Within r2SCAN, the Zr5CN4 (310) surface (#87) is found to have an E_surf of 1.63 J/m². the YRh2 (10-11) surface (#194) was studied in r2SCAN, where its E_surf equals 1.87 J/m². Within r2SCAN, the ScPtP (10-11) surface (#189) is found to have an E_surf of 1.30 J/m². Within r2SCAN, the In14AlSb3As12 (4-21) surface (#1) is found to have an E_surf of 0.55 J/m². Within r2SCAN, the (111) surface of CaRh2ZnP (P4/nmm) is found to have an E_surf of 1.21 J/m². the NaAg2Mg2Ga3S8 (102) surface (#81) was studied in r2SCAN, where its E_surf equals 0.54 J/m². the La2MnO4 (103) surface (#139) was studied in r2SCAN (remark: perhaps lowered by a distortion), where its E_surf equals 0.73 J/m². Within r2SCAN+rVV10, the full-Heusler Fe2TaGa (111) surface (nonmagnetic calculation) (remark: may be polar) is found to have an E_surf of 3.90 J/m². The (100) surface of MgZn7Sc4Ti8Ta4O40 (P2) was studied in r2SCAN, where its E_surf equals 0.98 J/m². Within r2SCAN, the Zr3As (110) surface (#86) is found to have an E_surf of 1.67 J/m². the LiBa24Sb6I29 (20-1) surface (#12) was studied in r2SCAN (remark: may be polar), where its E_surf equals 0.16 J/m². Within r2SCAN, the Mn10Zn2C5 (203) surface (#12) is found to have an E_surf of 1.56 J/m². The (211) surface of ScNi2 (Fd-3m) (no spin) was studied in r2SCAN, where its E_surf equals 2.10 J/m². Within r2SCAN+U, the (100) surface of Sr3MnTi4O12 (P42/nmc) (remark: may be polar) is found to have an E_surf of 1.16 J/m². the SrCoAl4 (010) surface (#63) (nonmagnetic calculation) was studied in r2SCAN, where its E_surf equals 0.96 J/m². Within r2SCAN, the Cu2Mo4O13 (10-1) surface (#13) is found to have an E_surf of 0.27 J/m². Within r2SCAN+rVV10, the (210) surface of MgBe4Se5 (I-4) is found to have an E_surf of 0.64 J/m². Within r2SCAN, the Ag2MgGeSe4 (001) surface (#82) (remark: may be polar) is found to have an E_surf of 0.49 J/m². The (311) surface of Ac2BiO2 (Cmce) was studied in r2SCAN (remark: perhaps lowered by a distortion), where its E_surf equals 0.74 J/m². Within r2SCAN+rVV10, the (001) surface of Cs2NaTaSe4 (Fddd) is found to have an E_surf of 0.17 J/m². Within r2SCAN, the (101) surface of In3AlF6 (Immm) (remark: perhaps lowered by a distortion) is found to have an E_surf of 0.07 J/m². Within r2SCAN, the rocksaline MgWN2 (10-10) surface is found to have an E_surf of 2.75 J/m². Within r2SCAN+rVV10, the (210) surface of cubic SrTiO3 (Pm-3m) is found to have an E_surf of 1.51 J/m². Within r2SCAN+U, the CoAl3O6 (01-12) surface (#167) (nonmagnetic calculation) is found to have an E_surf of 2.62 J/m².